Simulation summary

[LDA] a bilayer of ZrSSe (S-Zr-Se from the bottom) on ZrSSe (Se-Zr-S from the bottom) in AcB AcB stacking, sites lettered from the bottom, anions in capitals (remark: not checked against measurements): energy relative to AcB CbA stacking = -37.79 meV per unit cell, interlayer spacing between the facing atomic planes = 2.782 Å, interlayer shear mode of rigid layers = 18.6 cm-1, interlayer breathing mode of rigid layers = 40.1 cm-1